First-principles data

wurtzite AlN with Ti on 8.33% of the cation sites and C on 8.33% of the anion sites, stress-free, one quasi-random Al44Ti4C4N44 cell; HSE06 on r²SCAN+rVV10 geometries (remark: this method missed its lab check); calculated energy band gap (counting any defect levels) 3.94 eV
polar orthorhombic (Pca21) HfO2 with Sr on 6.25% of the cation sites and compensating vacancies on 3.12% of the O sites, (001) film with εxx = εyy = 0% in the film plane, one Hf30Sr2O62 SQS supercell, all polar units switched together via the tetragonal phase; HSE06 on r²SCAN+rVV10 geometries (remark: the tetragonal structure is distorted); calculated energy band gap (at the transition state) 5.45 eV
B1 CaO with 1 substitutional Mg on the Ca sublattice per 16-formula-unit supercell, stress-free, space group Im-3m; HSE06 on r²SCAN+rVV10 geometries (remark: not checked against measurements); calculated energy band gap 5.43 eV
Ce-doped wurtzite ZnO with Ce on 4.17% of cation sites and charge-compensating vacancies on 4.17% of cation sites, zero pressure, one Zn44Ce2O48 SQS; r2SCAN (remark: the same calculation in HSE06 missed its lab check); calculated energy band gap (counting any defect levels) 1.34 eV